tetragonal ordered Cu3Zn0.5Cd0.5Sn2O6 (I4mm) by r2SCAN+rVV10 (remark: doubtful: the cell and its end members may not have kept one structure) → energy of mixing from Cu3CdSn2O6 and Cu3ZnSn2O6 in the P4mm structure 0.477 meV/atom